First-principles data

## Cl_O in low-density a-InGaZnO4 (4.75 g/cm³), where the removed O had bonds to Ga (1.88 Å), Zn (2.01 Å) and In (2.26 and 2.45 Å)
DD-PBE0 results
remark: a learned potential made the glass; not checked against measurements; one site in one model
Fermi level, counted upwards from the conduction band minimum, at which the ion takes two electrons and parts into a neutral O vacancy and a distant ion (charge +1): -0.70 eV